[DFT (LDA)] monoclinic CaMgIn2I6 (space group Pm) (remark: doubtful: it includes the strain energy of another functional's geometry): formation energy = -1.24 eV/atom
[PET-OMat-S (machine-learned potential)] orthorhombic Ag2ZnGeS2Te2 (space group Fmm2) (remark: without LO-TO splitting): highest zone-center phonon frequency = 289 cm-1
[DFT-PBEsol] monoclinic PdTe5 (space group P2/m), [100], [010] shear strain component = +5.4%: density of states within about 0.2 eV of the Fermi level = 0.419 states/eV per atom, energy relative to the unstrained cell = 9.128 meV/atom, shear stress = 1.872 GPa
[DFT (r2SCAN)] tetragonal AgCuAl2Te4 (space group I-4), biaxial ε∥ = +3%, (100) plane: energy relative to the unstrained cell = 9.704 meV/atom, mean in-plane stress, positive in tension = 1.743 GPa
[PET-MAD-S 1.6 (machine-learned potential)] LaAgZnAs2 (space group P3m1): formation energy = -0.81 eV/atom
[N12] rhombohedral Pb5SSe3Te (space group R3m) (remark: doubtful): hole mass (harmonic mean over directions) = 0.146 m_e
[hybrid DFT (HSE06)] In2GaB6 (space group R-3m): volume = 10.9 Å³/atom
[mTASK] ZnHfN2 (space group I-42d): mean electron effective mass = 0.62 m_e
[DFT (r2SCAN)] monoclinic BiSb3O8 (space group C2), biaxial ε∥ = +1%, (001) plane: longest distance from O to its first shell of neighbours = 2.209 Å, strain normal to the (001) plane = -0.808 %
[DFT-PBEsol] cubic HgYAuGa (space group F-43m): formation energy = -0.52 eV/atom
[DFT-PBEsol] Ag2ZnSnS4 (space group I-42m), +1.5% biaxial strain in the (001) plane: volume = 22.5 Å³/atom
[DFT (LDA)] rhombohedral UCdNAs (space group R-3m) (remark: doubtful: it includes the strain energy of another functional's geometry): formation energy = -0.81 eV/atom